DFT results

crystal; symmetry; theory; remark; energy relative to the CsCl type structure [meV/atom]
VNi; I41/amd; MEAM (force field); -; 43.56
nickel monoaluminide (NiAl); R-3m; HSE03; doubtful: it includes the strain energy of another functional's geometry; 276.4